According to r2SCAN with HSE06 band edges, a-Al2O3 with an AlSb metal gate (remark: a learned potential made the glass; doubtful) has a hole barrier of 4.79 eV.